DFT results

Hf$_2$ZrS$_4$Se$_2$ [No. 8], 2D sheet, 1-layer by GGA-PBEsol (remark: doubtful: it includes the strain energy of another functional's geometry) -> enthalpy of formation -1.5 eV atom⁻¹